DFT results

r2SCAN meta-GGA run on BiCuW2O8 [P-1] finished: valence-band Fröhlich constant = 5.96, mean polar LO phonon energy = 47 meV